Relaxed structures from a DFT study of Mg on Ga's site next to Te on P's site in GaP (F-43m)

They can include metastable forms, forms that only their symmetry keeps from distorting, and reference structures, such as a clean host or a free molecule. Many lattices were held, and may come from another functional. Learned potentials proposed many of the starting structures, and made any amorphous part.

A supercell with the defect (107 Ga, 1 Mg, 107 P and 1 Te atoms), relaxed in r2SCAN:
216
Lattice="0 0 16.3558 0 16.3559 0 -16.3559 0 0" pbc="T T T"
Ga -5.465 0.001 -0.001
Ga -13.594 2.739 0.023
Ga -8.184 2.729 0.005
Ga -10.886 5.467 0.003
Ga -5.484 5.484 0.008
Ga -0.001 5.465 -0.001
Ga -13.627 8.182 0.002
Ga -8.181 8.181 0.003
Ga -2.729 8.184 0.005
Ga -16.352 10.908 0.003
Ga -10.888 10.888 0.001
Ga -5.467 10.886 0.003
Ga -8.182 13.627 0.002
Ga -2.739 13.594 0.024
Ga -10.908 16.352 0.003
Ga -2.878 2.878 0.147
Mg -16.168 16.168 0.188
P -9.543 1.362 1.365
P -4.123 1.351 1.406
P -12.238 4.115 1.367
P -6.821 4.093 1.368
P -1.351 4.123 1.406
P -14.989 6.817 1.366
P -9.534 6.825 1.369
P -4.093 6.821 1.369
P -12.266 9.543 1.366
P -6.825 9.534 1.369
P -1.362 9.543 1.365
P -4.115 12.238 1.367
P -14.994 12.276 1.362
P -9.543 12.266 1.366
P -12.276 14.994 1.362
P -6.817 14.989 1.366
P -14.905 1.453 1.45
P -1.453 14.905 1.45
Ga -10.899 2.73 2.732
Ga -13.625 5.454 2.731
Ga -8.18 5.457 2.733
Ga -16.354 8.182 2.729
Ga -10.905 8.181 2.729
Ga -5.457 8.18 2.733
Ga -13.634 10.911 2.722
Ga -8.181 10.905 2.729
Ga -2.73 10.899 2.732
Ga -10.911 13.634 2.722
Ga -5.454 13.625 2.731
Ga -8.182 16.354 2.729
Ga -13.6 0.03 2.755
Ga -16.331 2.739 2.762
Ga -5.479 2.729 2.754
Ga -2.729 5.479 2.753
Ga -0.029 13.6 2.756
Ga -2.738 16.332 2.761
P -12.234 1.368 4.121
P -6.83 1.359 4.105
P -1.364 1.364 4.092
P -14.989 4.115 4.117
P -9.538 4.093 4.094
P -4.091 4.091 4.095
P -12.264 6.819 4.092
P -6.816 6.816 4.094
P -1.359 6.83 4.105
P -14.989 9.543 4.09
P -9.542 9.542 4.091
P -4.093 9.538 4.094
P -1.368 12.234 4.121
P -12.269 12.269 4.087
P -6.819 12.264 4.092
P -14.994 14.994 4.08
P -9.543 14.989 4.09
P -4.115 14.989 4.117
Ga -10.906 10.906 5.449
Ga -13.634 13.634 5.445
Ga -16.352 16.352 5.448
Ga -10.888 -0.002 5.468
Ga -13.623 2.73 5.457
Ga -8.182 2.73 5.46
Ga -2.724 2.724 5.454
Ga -16.352 5.467 5.469
Ga -10.902 5.455 5.453
Ga -5.454 5.454 5.456
Ga -13.626 8.181 5.451
Ga -8.179 8.179 5.454
Ga -2.73 8.182 5.46
Ga -5.455 10.903 5.453
Ga 0.002 10.888 5.468
Ga -8.181 13.626 5.451
Ga -2.73 13.623 5.457
Ga -5.467 16.352 5.469
P -14.99 1.362 6.813
P -9.533 1.364 6.822
P -4.091 1.363 6.816
P -12.261 4.093 6.818
P -6.815 4.091 6.818
P -1.363 4.092 6.816
P -14.986 6.825 6.821
P -9.539 6.816 6.816
P -4.091 6.815 6.818
P -12.264 9.542 6.814
P -6.816 9.539 6.816
P -1.364 9.533 6.822
P -14.989 12.266 6.813
P -9.542 12.264 6.814
P -4.093 12.261 6.818
P -12.266 14.989 6.813
P -6.825 14.986 6.821
P -1.362 14.99 6.813
Ga -16.35 2.729 8.171
Ga -10.896 2.73 8.173
Ga -5.452 2.727 8.176
Ga -13.623 5.457 8.175
Ga -8.177 5.454 8.179
Ga -2.727 5.452 8.176
Ga -16.352 8.181 8.174
Ga -10.902 8.179 8.176
Ga -5.454 8.177 8.179
Ga -13.626 10.905 8.174
Ga -8.179 10.902 8.176
Ga -2.73 10.896 8.173
Ga -16.354 13.627 8.173
Ga -10.905 13.626 8.174
Ga -5.457 13.623 8.175
Ga -2.729 16.35 8.171
Ga -13.627 16.354 8.173
Ga -8.181 16.352 8.174
P -12.25 1.359 9.526
P -6.829 1.367 9.527
P -1.361 1.361 9.531
P -14.987 4.093 9.535
P -9.538 4.091 9.541
P -4.089 4.089 9.541
P -12.262 6.816 9.54
P -6.813 6.814 9.542
P -1.367 6.829 9.527
P -14.986 9.534 9.531
P -9.539 9.539 9.54
P -4.091 9.538 9.541
P -12.264 12.264 9.537
P -6.816 12.262 9.54
P -1.359 12.25 9.526
P -14.989 14.989 9.539
P -9.534 14.986 9.531
P -4.093 14.987 9.535
Ga -0.001 0.001 10.891
Ga -13.602 2.729 10.877
Ga -8.179 2.727 10.904
Ga -2.721 2.721 10.888
Ga -16.347 5.484 10.871
Ga -10.899 5.454 10.902
Ga -5.451 5.451 10.904
Ga -13.623 8.18 10.899
Ga -8.177 8.177 10.902
Ga -2.727 8.179 10.904
Ga -16.352 10.886 10.888
Ga -10.902 10.903 10.9
Ga -5.454 10.899 10.902
Ga -13.625 13.625 10.902
Ga -8.18 13.623 10.899
Ga -2.729 13.602 10.877
Ga -5.484 16.347 10.871
Ga -10.886 16.352 10.888
P -14.95 1.351 12.232
P -4.132 1.367 12.224
P -1.368 4.132 12.223
P -14.988 12.238 12.24
P -12.238 14.989 12.24
P -1.351 14.95 12.232
P -9.539 1.363 12.264
P -12.26 4.091 12.264
P -6.815 4.09 12.266
P -14.987 6.821 12.263
P -9.538 6.815 12.264
P -4.089 6.815 12.266
P -12.261 9.538 12.262
P -6.815 9.538 12.265
P -1.363 9.539 12.264
P -9.538 12.261 12.262
P -4.091 12.26 12.264
P -6.821 14.987 12.263
Ga -16.208 2.878 13.478
Ga -2.877 16.209 13.479
Ga -10.902 2.724 13.631
Ga -5.468 2.72 13.635
Ga -13.602 5.479 13.627
Ga -8.18 5.452 13.629
Ga -2.72 5.467 13.635
Ga -16.35 8.184 13.626
Ga -10.896 8.182 13.626
Ga -5.452 8.179 13.629
Ga -13.623 10.899 13.626
Ga -8.182 10.896 13.626
Ga -2.724 10.902 13.631
Ga -16.332 13.594 13.617
Ga -10.899 13.623 13.626
Ga -5.479 13.602 13.626
Ga -13.594 16.332 13.617
Ga -8.184 16.35 13.627
P -14.906 14.905 14.902
P -12.263 1.364 14.992
P -6.825 1.361 14.994
Te -1.38 1.38 14.976
P -14.95 4.123 15.005
P -9.539 4.092 14.992
P -4.132 4.132 14.988
P -12.25 6.83 14.996
P -6.829 6.829 14.988
P -1.361 6.825 14.994
P -14.99 9.543 14.993
P -9.533 9.533 14.991
P -4.091 9.539 14.992
P -12.234 12.234 14.988
P -6.83 12.25 14.996
P -1.364 12.263 14.992
P -9.543 14.99 14.993
P -4.123 14.95 15.004
Ga -13.6 13.6 16.326
